Simulation summary

## orthorhombic strontium zinc oxide [Pnma, no. 62], (101) facet
the study of adsorption in HSE06+D4 (starting from r2SCAN's structures) results
ΔE_ads of H (HSE06-D4): 0.37 eV

## FeCoSi2 [P21], (100) surface
the study of adsorption in HSE06+D4 (starting from r2SCAN's structures) results
ΔE_ads of H (HSE06-D4): -0.69 eV

## cubic ordered W0.75Mo0.25 [Fm-3m, no. 225], (110) facet
the study of adsorption in HSE06+D4 (starting from r2SCAN's structures) results
ΔE_ads of H (HSE06-D4): -0.96 eV

## K8FeSb7S16 [C2], (110) surface, slab: large
the study of adsorption in HSE06+D4 (starting from r2SCAN+rVV10's structures) results
remark: on one of two sides that nearly tie
ΔE_ads of H (HSE06-D4): -0.40 eV

## rhombohedral Sc5Hf5C2N8 [R-3m, no. 166], (01-120) facet
the study of adsorption in HSE06+D4 (starting from r2SCAN's structures) results
ΔE_ads of H (HSE06-D4): -0.37 eV

## monoclinic Ba3MoO6 [P21/c, no. 14], (11-2) facet
the study of adsorption in HSE06+D4 (starting from r2SCAN's structures) results
ΔE_ads of H (HSE06-D4): -1.00 eV

## hexagonal titanium monophosphide [P63/mmc, no. 194], (10-10) facet
the study of adsorption in HSE06+D4 (starting from r2SCAN's structures) results
ΔE_ads of H (HSE06-D4): -0.57 eV
ΔE_ads(CO) at the HSE06-D4 level: -1.18 eV
HSE06-D4 adsorption energy of H relative to that of CO: 0.61 eV

## CrB-type nickel monoboride, (111) facet
the study of adsorption in HSE06+D4 (starting from r2SCAN's structures) results
ΔE_ads of H (HSE06-D4): -0.54 eV
ΔE_ads of S (HSE06-D4): -1.64 eV
HSE06+D4 adsorption energy difference (H minus S): 1.10 eV

## CaZr8Mo4Sn3B20 [P-3m1], (0001) surface
the study of adsorption in HSE06+D4 (starting from r2SCAN's structures) results
ΔE_ads of H (HSE06-D4): 0.47 eV
ΔE_ads(CO) at the HSE06-D4 level: -0.57 eV
HSE06-D4 adsorption energy of H relative to that of CO: 1.04 eV

## triclinic Sc6HfNb5O24 [P-1, no. 2], (2-11) facet
the study of adsorption in HSE06+D4 (starting from r2SCAN's structures) results
ΔE_ads of H (HSE06-D4): -3.06 eV

## monoclinic La2NiHfO6 [P21/c, no. 14], (010) facet
the study of adsorption in HSE06+D4 (starting from r2SCAN's structures) results
ΔE_ads of H (HSE06-D4): -0.10 eV

## LaPdGa [Pnma], (101) surface
the study of adsorption in HSE06+D4 (starting from r2SCAN's structures) results
ΔE_ads of H (HSE06-D4): -0.73 eV
ΔE_ads(CO) at the HSE06-D4 level: -1.46 eV
HSE06-D4 adsorption energy of H relative to that of CO: 0.73 eV